Computed values

Calculations on oxygen-site nitrogen (N_O) in HfO2 (Pca21, #29) (O site with 3 Hf ligands, mean bond length 2.10 Å, net spin moment 1 μB when the charge is +4 and 0 μB when it is +3) with r2SCAN meta-GGA (remark: it has rearranged away from the named sites; one charge is never the lowest (negative U); such values missed their lab check) yield an effective phonon energy ħΩ in charge state +4, along the +4/+3 configuration coordinate of 32 meV, an E(q = +3, R_eq of q = +4) − E(q = +3, R_eq of q = +3) of 1.32 eV, a S (q = +3, from the q = +4 geometry) of 35, an effective phonon energy ħΩ in charge state +3, along the +4/+3 configuration coordinate of 32 meV and a spectral width of the emission at T = 0 K (e⁻ capture, initial q = +4) of 0.57 eV. Calculations on an ordered monolayer of the carboxylic acid C11H5F17O2 (R-COOH → RCOO* + ½ H2, R = 1H,1H,2H,2H-perfluorodecyl) on unmodified NiAl (110) surface (grafting density 2.47 molecules/nm², 2 per simulation cell) with optB88-vdW on rev-vdW-DF2 geometries (remark: not checked against measurements) yield an energy of reaction per attached molecule starting from the unfunctionalised substrate and the gas (negative if downhill) of -2.67 eV. With rev-vdW-DF2//r²SCAN+rVV10, we obtain for the etch step *Ni + *OH + HF(g) → *Ni-F + H2O(g) (HF turning OH into H2O; once the site has reacted with 1 HF) on bare (100) facet of NiO (surface area of 1.38 nm² per cell) (remark: not checked against measurements; no Hubbard U) an energy of adsorption before the reaction step (negative if bound) of -1.05 eV and a reaction energy ΔE = E(separated products) − E(separated reactants) of 0.43 eV. Calculations on Sn migration by the vacancy mechanism in RuSi (Pm-3m) (starting from Sn on Ru's site and a vacancy of Ru, whose lowest pair has Sn moved to Si's site) with optB86b-vdW on r²SCAN geometries (remark: not checked against measurements; an upper bound; activation energies built on it missed their lab check) yield a migration barrier in all three dimensions of 3.19 eV and a maximum saddle-point energy of the dopant-moving jumps, with the lowest dopant–vacancy pair as zero of 1.18 eV. With r²SCAN+rVV10, we obtain for β-Si3N4(10-10) with 4.5 NH2 and 4.5 NH per nm², after adsorbing 3.0 HCl per nm² (1.32 nm² cell) (remark: from a provisional projection) a mean ICOHP per H-N bond, added H with 1 N neighbors of -8.38 eV and an ICOBI-derived mean bond order of H–N bonds formed by added H having 1 N in the first coordination shell of 0.78. Calculations on H on As's site in zinc-blende GaAs (F-43m) (charge +2, H relaxed off the site) with HSE06 (partly with r²SCAN force constants) + T-matrix (remark: not checked against measurements; the defect's scattering is probably a little low; a charged defect's resonance can depend on the cell's size; rough, as an atom is too loosely held to be harmonic) yield a lowest phonon resonance frequency (sharp or broad resonance) in the scattering phase shifts of 3.6 THz. With r²SCAN + T-matrix and Boltzmann transport, we obtain for germanium-site sulfur (S_Ge) in zinc-blende Ge0.5Si0.5 (ordered structure, neutral charge state) (remark: this method missed its lab check; rough, as its electronic state depends on the k-points; the real, disordered material conducts heat much less well; rough, as a distortion around the defect is nearly unstable; sensitive to a small gap between the defect's levels) a defect concentration for a 10% reduction in lattice thermal conductivity at 300 K of 3.1e+17 cm^-3 and a defect concentration for a 50% reduction in lattice thermal conductivity at 300 K of 8.5e+18 cm^-3. Calculations on Mn on Zn's site in ZnInGaO4 (R3m) (ordered model, charge +3, 2 unpaired electrons, no free-carrier scattering, 1e20 defects/cm³) with HSE06 (partly with r²SCAN force constants) + T-matrix and Boltzmann transport (remark: the same calculation in r2SCAN missed its lab check on dopants that give free carriers; the defect's scattering is probably a little low; leaves out scattering by the defect's spin or reorientation; the real, disordered material conducts heat much less well) yield a phonon thermal conductivity normal to the c-axis at 300 K of 18.1 W/(m K) and a lattice contribution to the thermal conductivity in the c direction at 300 K of 11.7 W/(m K). Calculations on zb-Al0.75Sc0.25N:Ca,Hf with Ca on 4.17% and Hf on 4.17% of cation sites (relaxed lattice parameters and positions (zero stress), one Al32Sc12Hf2Ca2N48 SQS, no configurational averaging) with r2SCAN meta-GGA (remark: not checked against measurements) yield an a-axis length of 4.555 Å. Calculations on an isolated Rh adatom on siloxane-terminated α-quartz SiO2(0001) with r²SCAN+rVV10 (remark: this method missed its lab check on metal adatoms; the adatom is metastable, as it's lower once it enters or rearranges the surface; functionals disagree on its spin) yield an adsorption energy relative to the free atom (negative = bound) of -0.348 eV. Calculations on an O atom (bonded to 2 Si at 1.60 to 1.72 Å with an angle of 138°; 3.4 Å from the defect's centre; 0.1 Å into the amorphous SiO2 from the interface) at interstitial H (charge -1; 2.6 Å into the Si from the interface) in a stack of SiO2/Si(110) interface with HSE06 ΔSCF (remark: atoms' shifts narrowly missed their lab check; one small model of the interface) yield an O 1s core-level shift with respect to the mean binding energy in the interior of a-SiO2 without the defect of -2.33 eV. Calculations on Co(CH3C(O)CC(CH3)O)(acac)2 adsorbed on Co/Si-terminated CoSi2(110) (acac: acetylacetonate) with rev-vdW-DF2 (remark: some starts fell apart, so it may be short-lived) yield a q_Bader(ads) of -3.54 e, a ΔΦ (after minus before adsorption) at one adsorbate per 1.62 nm² of -1.23 eV and a highest harmonic wavenumber of the adsorbate of 3111 cm-1. With optB88-vdW//rev-vdW-DF2, we obtain for the reaction Hf(CH3O)(MeCp)2(NH)* → Hf(CH3OH)(MeCp)2N* on Hf/N-terminated HfN(100) (remark: this method puts whole depositions too far uphill) a reaction energy with each species adsorbed separately of 1.86 eV. With HSE06 hybrid DFT, we obtain for S on C's site next to interstitial N in 4H-SiC (P63mc) (4H polytype, charge 0, spin 1/2, on the hexagonal site of C, about C1 symmetry, nucleus: C with 4 Si at 1.86 to 1.90 Å, 1.86 Å from the atom with the most spin) (remark: this charge is never the stable one; rough, as it's sensitive to the k-mesh) a ¹³C isotropic hyperfine parameter a_iso of 27.2 MHz and a b(¹³C) (where A∥ = a + 2b) of 2.03 MHz. With HSE06 on r²SCAN geometries, we obtain for an O atom (bonded to 3 In and 1 Ga; 2.94 Å from the defect) at an O vacancy (charge +2; the missing O was bonded to 3 In and 1 Ga; nearest metals In at 2.1 Å, Ga at 2.4 Å, In at 2.5 Å, In at 2.7 Å and Ga at 3.3 Å) in amorphous InGaO_x (In/Ga = 3/1) (remark: such values missed their lab check; a learned potential made the glass) a nuclear quadrupole coupling constant C_Q of ¹⁷O of 1.99 MHz. Calculations on gaseous C5F12 (name: perfluoropentane) with binary-encounter-Bethe (BEB) theory on G0W0 levels//ωB97X-D3(BJ) (remark: this method missed its lab check) yield a peak value of the total electron ionisation cross-section Q_ion of 20.5 Å². With r2SCAN meta-GGA, we obtain for a hydrogen–gallium defect pair (H_i–Ga_Mg) in MgO (charge 0, C3v symmetry, atom: the defect's H, with 1 Ga and 3 Mg as neighbours) a largest principal self-force constant with all other atoms frozen of 19.7 eV/Å², an on-site force constant along the intermediate principal axis (all other atoms fixed) of 4.56 eV/Å², an on-site IFC (softest axis, other atoms fixed) of 4.52 eV/Å² and a ΔZPE (H − D, harmonic approximation) of 80 meV. With r²SCAN ΔSCF on r²SCAN+rVV10 geometries, we obtain for a Br atom (bonded to Si of the surface; one of 2 alike) of reacted Br2 (split into 2 × Br (on Si)) on Si(100)(2×1) with 0.5 ML OH and 0.5 ML H paired on each dimer, with OH confined to one side of the row (coverage 0.85 × 10¹⁴ cm⁻²) (remark: not checked against measurements; the surface is metastable, as it has a lower form; other products may be lower) a chemical shift ΔE_b of the bromine 3d5/2 binding energy relative to bromine bonded to bromine in Br2 vapour of -3.49 eV, an initial-state contribution to the Br 3d5/2 core-level shift relative to Br bonded to Br in gas-phase Br2 of -1.30 eV and a final-state relaxation contribution to the Br 3d5/2 chemical shift referenced to Br bonded to Br in the free Br2 molecule of -2.19 eV. With DFT-LDA, we obtain for wurtzite AlN with Y on 33.3% of the cation sites ((0001) film at -2% biaxial strain, one quasi-random Al32Y16N48 cell, uniform polarization reversal through the layered hexagonal structure) (remark: the same calculation in r2SCAN+rVV10 missed its lab check; real films switch at far lower fields) an intrinsic coercive field from the maximum slope of the switching path, forward of 37.4 MV/cm and an intrinsic coercive field from the maximum slope of the switching path, backward of 37.1 MV/cm. With DLPNO-CCSD(T)/CBS//B3LYP-D4 plus ωB97M-V/SMD solvation, we obtain for the reaction of Si(OH)2(CH3)(OSiH3) with H3PO4 in aqueous solution to form CH4 and Si(OH)2(OSiH3)(OP(O)(OH)2) (1 mol dm⁻³ in pure water, undissociated forms, no explicit solvent) (remark: checked against only a few measurements) a Δ_rG(25 °C) of -93.2 kJ mol⁻¹. Calculations on Au on Ge's site in diamond-cubic Ge (Fd-3m) (at the measured lattice, charge 0, spin 1/2, about Cs symmetry, nucleus: Ge with 4 Ge at 2.44 to 2.45 Å, 2.44 Å from the atom with the most spin, mean of 2 alike) with PBEsol on HSE06 geometries (remark: sensitive to the k-mesh) yield a net spin within the atom's Voronoi cell of 0.036 electrons. Calculations on the band of the bend of OH bonded to Hf and two La (the 2nd highest in wavenumber of 4 such; one mode per cell) at the reacting site before the step O-HfCl3* + H2O → O-HfCl2(OH)* + HCl (earlier: HfCl4 binds at O-H and loses Cl as HCl) on hydroxylated hexagonal La2O3(0001), with 10.0 OH per nm² (1.2 nm² cell) with r²SCAN+rVV10 (remark: not checked against measurements; one of several forms of this termination) yield a surface-normal component of the infrared intensity per cell of 19 km/mol. With optB88-vdW//rev-vdW-DF2, we obtain for adsorbed RhCl on Rh(211) with preadsorbed O at 15.0 atoms/nm² (in-plane cell area 1.07 nm²) (remark: the same calculation in rev-vdW-DF2 missed its lab check on clean surfaces; the surface itself rearranges; the layer rearranges into a higher form than its reference, and a lower one may exist; the search may have missed a lower arrangement of the layer) an E_f [reference phases: Rh(s), HCl(g), H2(g)] of -0.02 eV and a ΔE_ads relative to the clean surface (positive = weaker adsorption) of 1.17 eV. Calculations on OH⁻-induced splitting of WO2(OH)-OWO2OH (WO3 model cluster) at its W–O bond under aqueous conditions (6 extra explicit H2O, [etchant] = 1 M, hydrolysis pathway) with PBE0-D3(BJ)/SMD//B3LYP-D4 (remark: this method missed its lab check; includes the metal's uptake of water; the metal may hold too few waters; forms with a further bridge, which can be much lower, were left out) yield a ΔG of the reactant complex vs. separated reactants (25 °C) of -123.8 kJ mol⁻¹ and a Gibbs energy of the activated complex for tungsten–oxygen bond rupture minus that of the isolated reactants at 25 °C of -79.5 kJ mol⁻¹. Calculations on HCl on η2-CuAl(001) with mixed Al/Cu termination (cell axes ordered b < c < a) with rev-vdW-DF2 (remark: this method missed its lab check) yield an adsorption energy ΔE_ads (exothermic negative) of -0.33 eV. With r²SCAN on r²SCAN+rVV10 geometries, we obtain for the reaction Sn-O + HBr → Sn-Br + H-O of one molecule with one Sn-O bond in amorphous SnO2 (lowest found in a search over such bonds) (remark: the same calculation in r2SCAN+rVV10 missed its lab check on reaction energies; a learned potential made the glass; the search is unsure in glasses with a metal; includes a lasting rearrangement of the glass) a ΔE_r with respect to the isolated gas molecule and the empty glass host (exothermic if < 0) of 0.43 eV. Calculations on the reaction BCl3 → BCl2* + Cl* (dissociative adsorption) on clean α-Al2O3(0001) surface (A = 1.37 nm² per surface cell) with r²SCAN+rVV10 (remark: this method missed its lab check on barriers) yield an activation energy with respect to the adsorbed reactant of 0.07 eV and a TS energy vs. separated reactants of -2.01 eV. With ωB97X-D3(BJ), we obtain for the transition state of the gas-phase oxidative addition PtCl2(CO) + HF → PtHCl2F(CO) (singlet path) an imaginary frequency magnitude of 1085 cm-1 and a Σq_Hirshfeld (atoms of reactant 1) of 0.10 e. Calculations on the tetragonal polymorph of Hf0.75Zr0.25O2 (P42/nmc) with germanium replacing 6.25% of the host cations (relaxed lattice parameters and positions (zero stress), one Hf23Zr7Ge2O64 SQS, no configurational averaging) with r²SCAN+rVV10 (remark: this method missed its lab check) yield a ΔE relative to the polar Pca2_1 phase of 9.8 meV per formula unit. Calculations on an interstitial H atom near the interface of a HfSiO4 layer on Si(001) (4.1 Å into the amorphous HfSiO4 from interface 2, the lower (001) face of Si against HfSiO4, bonded to 1 O at charge +1, bonded to 1 Hf + 1 Si at charge -1, Fermi level at the VBM of Si, against H2 molecules) with HISS (remark: one site in one model; not checked against measurements) yield a formation energy (q = -1) of 1.83 eV. Calculations on iridium diffusion by exchange with a vacancy in RuAl (Pm-3m, #221) (replacing ruthenium, with a ruthenium-site vacancy as its partner) with PBEsol on r²SCAN geometries (remark: not checked against measurements; activation energies built on it missed their lab check) yield a migration barrier in all three dimensions of 2.73 eV and a maximum saddle-point energy of the dopant-moving jumps, with the lowest dopant–vacancy pair as zero of 2.73 eV. Calculations on gaseous LaCl3(PMe3) (name: trichloro(trimethylphosphine)lanthanum) with ωB97X-D3(BJ) yield an E_ZPE of 3.210 eV.